{"compound": "(Ca, Hf) co-doped layered hexagonal AlN with 25% Ca and 25% Hf on the cation sites, layers held flat", "system": "zero stress, one Al24Ca12Hf12N48 special quasirandom structure (SQS)", "method": "r2SCAN+rVV10", "average AIM (Bader) charge of Al [e]": 2.49, "average AIM (Bader) charge of Ca [e]": 1.41, "average AIM (Bader) charge of Hf [e]": 2.33, "average AIM (Bader) charge of N [e]": -2.18}
{"compound": "NiF2 surface with (110) orientation", "system": "reaction Ni* + F* + Hacac(g) → Ni(acac)* + HF(g) at a top Ni atom (originally bonded to 5 F), simulation cell with a 1.20 nm² cross-section parallel to the surface", "method": "ωB97M-V//r2SCAN+rVV10", "remark": "not checked against measurements", "ΔE of ligand uptake [eV]": -0.74}
{"compound": "polar orthorhombic (Pca21) Hf0.5Zr0.5O2 with Y on 18.8% of the cation sites and compensating vacancies on 4.69% of the O sites", "system": "stress-free, one quasi-random Hf13Zr13Y6O61 cell, single domain, axis 1 the long one and 3 along the polarization as counted from fluorite", "method": "HSE06 hybrid DFT", "remark": "not checked against measurements; the polar phase is strongly distorted; a more distorted form of the stress-free polar phase is lower; functionals disagree widely", "piezo coefficient d33 [pm/V]": -0.8, "effective d33,f of a film clamped by its substrate, along c [pm/V]": -1.34}
{"compound": "(001)Si/Si3N4 structure", "system": "Si atom (bonded to 1 H at 1.61 Å and 3 Si at 2.32 to 2.34 Å; bonded to the added H; 9.1 Å into the Si from the interface) at interstitial H (charge +1; 8.3 Å into the Si from the interface) in a stack", "method": "HSE06 ΔSCF", "remark": "atoms' shifts narrowly missed their lab check; one small model of the interface; the frozen core made Si's shifts 12% too large in test molecules", "Si 2p BE shift (zero at the mean line inside defect-free Si) [eV]": 1.08}
{"compound": "beta-gallia", "system": "complex formed by substitutional aluminum on the gallium site and a vacant gallium site, charge -1, spin 1, on the Ga site with 4 O at a mean 1.84 Å and the Ga site with 4 O at a mean 1.84 Å, about C2h symmetry, nucleus: O with 2 Ga at 1.97 Å, with the most spin, mean of 2 alike", "method": "DD-PBE0 on HSE06 geometries", "isotropic hyperfine interaction with the oxygen-17 nucleus [MHz]": -24.5, "A_dip(¹⁷O) (A∥ = A_iso + 2A_dip) [MHz]": -67.9, "¹⁷O quadrupole coupling constant [MHz]": -14.7, "atomic spin population (Voronoi partitioning) [electrons]": 0.935}
{"compound": "Zn(C2H5)F* on Ru(0001)", "method": "detailed balance with unit sticking on r2SCAN+rVV10//rev-vdW-DF2", "remark": "the same calculation in rev-vdW-DF2 missed its lab check on binding energies", "log10 k_des (s⁻¹) at 200 °C": -3.4, "log10 k_des (s⁻¹) at 300 °C": 0.0, "log10 k_des (s⁻¹) at 400 °C": 2.3}
{"compound": "Ca3Ti2O7 member of the Ruddlesden-Popper homologous series", "system": "(001) film at +2% biaxial strain, space group Cmc21", "method": "DFT (PBEsol)", "remark": "not checked against measurements", "strain energy relative to the unstrained cell [meV per formula unit]": 75.5, "mean in-plane stress (positive for tension) [GPa]": 3.8}
{"compound": "bare (100)-oriented TiN relative to amorphous Si3N4 with surface group densities of 4.3 nm⁻² for NH2 and 4.3 nm⁻² for NH", "system": "initial uptake of RuO4 after the inhibitor ethanethiol (100 Pa; a layer with a one-molecule gap in each cell wherever it stays), p_precursor = 10 Pa", "method": "transition-state theory on optB88-vdW//r2SCAN+rVV10 (no better than guessing on published processes)", "remark": "r2SCAN+rVV10 missed its lab check on sticking probabilities; first steps on ideal surfaces, not a film's selectivity; one patch of a glass that a learned potential made; the slab has a lower form; this approach missed its lab check on selectivity; uptake on TiN(100) is rough", "log10(rate on TiN(100) / rate on Si3N4) at 150 °C": 7.9, "log10(rate on TiN(100) / rate on Si3N4) at 250 °C": 7.3}
{"compound": "3C-SiC", "space_group": "F-43m", "system": "Ba on C's site", "method": "DD-RSH-CAM", "remark": "this charge state isn't settled", "Ba–Si nearest-neighbour bond length for charge +1 [Å]": 2.76, "off-center distance of the Ba dopant, charge state +1 [Å]": 0.03, "Ba–Si nearest-neighbour bond length for charge 0 [Å]": 2.76, "off-center distance of the Ba dopant, charge state 0 [Å]": 0.07}
{"compound": "amorphous indium zinc oxide with an atomic In:Zn ratio of 1:1", "system": "O atom (bonded to 3 In and 1 Zn at 1.98 to 2.18 Å), quenched structure 1, no defects", "method": "r2SCAN meta-GGA", "remark": "such values missed their lab check; a learned potential made the glass", "oxygen-17 quadrupolar coupling C_Q [MHz]": 1.84, "asymmetry η_Q of the quadrupole coupling tensor": 0.23}
{"compound": "monoclinic zirconium oxide", "system": "substitutional sulfur on the oxygen site, on O bonded to 3 Zr at 2.09 Å on average, magnetization 0 μB per cell at charge +6 and 1 μB per cell at charge +5, not the lowest-energy form at charge +6", "method": "HISS", "remark": "it has rearranged away from the named sites; one charge is never the lowest (negative U); an unsure charge correction; such values missed their lab check", "vertical emission energy for radiative capture of an electron by the defect in charge state +6 [eV]": 0.97}
{"compound": "wurtzite AlN with 12.5% Ca and 12.5% Ti on the cation sublattice", "system": "zero stress, one Al36Ca6Ti6N48 special quasirandom structure (SQS)", "method": "DFT (PBEsol)", "static dielectric constant in the c-plane, strain-clamped": 10.28, "κ_33 (static, fixed strain)": 12.51}
{"compound": "polar Pca2₁ ZrO2 with cation-site Ga and anion-site F fractions of 6.25% and 3.12% respectively", "system": "stress-free, single Zr30Ga2O62F2 special quasirandom structure, lowest-barrier path found without constraints for polarization reversal in 32 formula units", "method": "HSE06 on r2SCAN+rVV10 geometries", "calculated band gap (at the transition state) [eV]": 5.60}
{"compound": "an extra Ca atom in amorphous Si3N4", "system": "charge +2, Fermi level at mid-gap, mean over cells' lowest sites", "method": "r2SCAN meta-GGA", "remark": "not checked against measurements; a learned potential made the glass; the guest binds to a flaw of the glass in some cells", "insertion energy relative to bulk Ca [eV]": -1.39, "dissolution energy with respect to a free Ca atom [eV]": -3.49}
{"compound": "methylated amorphous SiO2 with 2.8 Si-CH3/nm² and 1.4 OH/nm² (model of SiOCH)", "system": "reaction Ru(PhEt)(Et-chd) → Ru(PhEt)* + Et-chd (Ru(PhEt)(Et-chd) = (1-ethyl-1,4-cyclohexadiene)(ethylbenzene)ruthenium), 10 Pa gas pressure, 1.45 nm² cell", "method": "transition-state theory on rev-vdW-DF2//r2SCAN+rVV10", "remark": "this method missed its lab check on sticking probabilities; a lower path may exist; an upper limit; from a constrained structure, not a true saddle; one patch of a glass that a learned potential made; other bonds change too; the final products' energy is unknown; the product isn't quite the equation's; the slab may have a lower form; with estimated vibrations", "log10 of the net turnover frequency in s⁻¹ at 150 °C, neglecting competing reactions": -16.9, "log10 of the net turnover frequency in s⁻¹ at 250 °C, neglecting competing reactions": -14.2, "log10 of the net turnover frequency in s⁻¹ at 350 °C, neglecting competing reactions": -12.3, "log10 of the net turnover frequency in s⁻¹ at 450 °C, neglecting competing reactions": -10.9}
{"compound": "gas-phase ion-pair formation e⁻ + AlH2(OiPr) → AlH2⁻ + OiPr⁺ (rearranged) + e⁻", "method": "CCSD(T)//ωB97X-D3(BJ)", "remark": "not checked against measurements", "thermodynamic energy threshold E_thr at 0 K [eV]": 9.64}
{"compound": "low-density a-InGaZnO4 (ρ = 5.24 g/cm³)", "system": "O atom (bonded to 1 In, 1 Ga and 1 Zn; 3.90 Å from the defect) at interstitial H (charge -1; as a hydroxyl; nearest metals Zn at 2.4 Å, Ga at 2.6 Å, In at 2.6 Å, In at 2.7 Å and Ga at 2.9 Å)", "method": "r2SCAN meta-GGA", "remark": "such values missed their lab check; a learned potential made the glass; metals trap two of the electrons, and in HSE06 such forms are almost never as stable as charge +1", "oxygen-17 quadrupolar coupling C_Q [MHz]": 4.44, "asymmetry η_Q of the quadrupole coupling tensor": 0.45}
{"compound": "freestanding (001)-oriented HfO2 thin film 6 cation layers thick, cut from the ferroelectric orthorhombic Pca2_1 phase", "system": "4 adsorbed H2O per face in a 26 Å² cell, negative face given 1 H⁺ taken from the positive face, polar direction c", "method": "PBEsol on r2SCAN+rVV10 geometries", "remark": "not checked against measurements; some molecules are loosely bound and turn easily; sensitive to the arrangement of H", "difference in vacuum energy level, positively poled face minus negatively poled face [eV]": -0.07}
{"compound": "SiCl(CH3)2* on Co(0001)", "method": "r2SCAN+rVV10//rev-vdW-DF2", "remark": "the same calculation in rev-vdW-DF2 missed its lab check; some starts fell apart, so it may be short-lived", "E_form using CH4, SiH4, HCl and H2 gases as references [eV]": -1.72}
{"compound": "OsO4 adsorbed on the clean Cu(111) surface", "system": "molecular adsorbate, areal density 1.14 nm⁻²", "method": "r2SCAN+rVV10", "adsorbate net charge from Bader analysis [e]": -1.59, "Φ(with adsorbate) − Φ(without adsorbate) [eV]": 0.43}
{"compound": "the gas-phase dissociative electron attachment e⁻ + SiH2(OH)2 → SiH2(OH)⁻ + OH", "method": "PBE0-D3(BJ)//ωB97X-D3(BJ)", "remark": "not checked against measurements", "thermodynamic energy threshold E_thr at 0 K [eV]": 4.29}
{"compound": "calcium–cadmium neutral-atom pair in isolation", "system": "lowest electronic state found, head-on collision, vs. center-of-mass energy", "method": "scalar-relativistic LDA", "remark": "not checked against measurements", "r_min(E = 1 eV) [Å]": 2.447, "r_min(E = 3 eV) [Å]": 2.111, "r_min(E = 10 eV) [Å]": 1.716, "r_min(E = 30 eV) [Å]": 1.393, "r_min(E = 100 eV) [Å]": 1.077, "r_min(E = 300 eV) [Å]": 0.823}
{"compound": "an isolated pair of neutral Cd and La atoms", "system": "lowest electronic state found, spin-unrestricted", "method": "scalar-relativistic PBE0", "remark": "unlike r2SCAN's", "net number of unpaired spins at a separation of 0.6 Å": 3, "net number of unpaired spins at a separation of 1 Å": 3}
{"compound": "gas-phase dissociation ZnH(OtBu) → ZnH + OtBu", "method": "PBE0-D3(BJ)//ωB97X-D3(BJ)", "remark": "not checked against measurements", "D_0 [eV]": 3.62}
{"compound": "an O vacancy holding one H in amorphous In-Zn oxide (In:Zn = 1:3)", "system": "charge -1, with H bonded to Zn at 1.58 Å, and 2.69 Å from the nearest O", "method": "r2SCAN meta-GGA", "remark": "a learned potential made the glass; this method's wavenumbers just missed their lab check", "frequency of the highest harmonic H mode [cm-1]": 1695, "q_Bader(H) [e]": -0.45}
{"compound": "heavily fluorine-doped β-Ga2O3 (C2/m) with dopants occupying 2.78% of the oxygen sites (1.6×10²¹ atoms/cm³)", "system": "uncharged dopants in a regular array, each next to 3 gallium atoms (1 in tetrahedral positions), r2SCAN lattice as before doping, mirror-only site symmetry, SOC ignored", "method": "TASK on r2SCAN geometries", "remark": "the same calculation in HSE06 missed its lab check; another form is close in energy, and other methods may prefer it", "absorption-edge blueshift of the pristine host in the rigid-band approximation (RBA) at equivalent electron doping [eV]": 1.293, "optical mass for the same number of electrons added to the frozen bands of the undoped host [m0]": 0.492, "ħω_p (unscreened, undoped host in the RBA, equal electron density) [eV]": 2.11}
{"compound": "dissociation of adsorbed SiF3N(CH3)2 into adsorbed SiF2N(CH3)2 and adsorbed F on the Si-terminated (021) surface of C49-TiSi2 (indexed with a < c < b)", "method": "harmonic transition-state theory on RPBE//rev-vdW-DF2", "remark": "DFT didn't follow the whole path", "base-10 logarithm of the per-site reverse rate constant in s⁻¹ at 300 °C and unit coverages": 6.8, "base-10 logarithm of the reactive sticking coefficient at 300 °C": -16.0}
{"compound": "fourth intermediate in the aqueous cleavage of the Si-N bond of Si(NH2)2F-NHSiH3 (a cluster model of silicon nitride) by NH2O⁻", "system": "3 further explicit waters, etchant at 1 mol/L, associative path; at this point: adduct", "method": "B3LYP-D4/C-PCM", "distance between the central Si and the leaving N [Å]": 1.978}
{"compound": "wolfram", "space_group": "Im-3m", "system": "under uniaxial tension along [100], all other stress components relaxed", "method": "RPBE", "true stress in tension at 1% strain [GPa]": 3.95, "true stress in tension at 2.5% strain [GPa]": 9.30, "true stress in tension at 5% strain [GPa]": 16.7, "true stress in tension at 7.5% strain [GPa]": 22.4, "true stress in tension at 10% strain [GPa]": 25.9, "true stress in tension at 12.5% strain [GPa]": 27.0}
{"compound": "bare Mo(110) slab", "system": "MoOCl4 adsorbed on a full inhibitor layer of aniline (bound by aniline → C6H6N* + ½ H2; 2.6 per nm²), less one molecule per cell,, cell footprint 1.54 nm²", "method": "transition-state theory on rev-vdW-DF2//r2SCAN+rVV10", "remark": "not checked against measurements; with estimated vibrations", "Arrhenius activation energy of molecular desorption at 400 °C [eV]": 5.42, "base-10 logarithm of the rate constant for desorption of the intact molecule in s⁻¹ at 250 °C": -34.7, "base-10 logarithm of the rate constant for desorption of the intact molecule in s⁻¹ at 400 °C": -23.0, "base-10 logarithm of the rate constant for desorption of the intact molecule in s⁻¹ at 550 °C": -15.6}
{"compound": "Ru4Sb12Sr", "space_group": "Im-3", "system": "r2SCAN lattice parameters and atomic positions", "method": "HSE06 + Boltzmann transport with a constant relaxation time", "remark": "the same calculation in r2SCAN missed its lab check on Hall coefficients for a constant mean free path; may not be converged", "295 K ordinary Hall coeff. (low field, − for electrons, + for holes) [×10⁻¹⁰ m³/C]": -1.37}
{"compound": "diamond cubic elemental silicon", "space_group": "Fd-3m", "system": "nitrogen interstitial defect, energetically preferred configuration in each charge state", "method": "HSE06 hybrid DFT", "formation energy change ΔE_form of the defect in charge state 0 for a -1.5% hydrostatic change in cell volume [meV]": 40, "formation energy change ΔE_form of the defect in charge state 0 for a +1.5% hydrostatic change in cell volume [meV]": -40, "E_f(ε) − E_f(0) for charge state q = 0, biaxial strain ε = -2% in the (001) plane, most favorable orientation [meV]": -312, "E_f(ε) − E_f(0) for charge state q = 0, biaxial strain ε = +2% in the (001) plane, most favorable orientation [meV]": -252, "change in defect formation energy at -1% strain under uniaxial stress along [110] for charge state 0, most favorable orientation [meV]": -142, "change in defect formation energy at +1% strain under uniaxial stress along [110] for charge state 0, most favorable orientation [meV]": -62}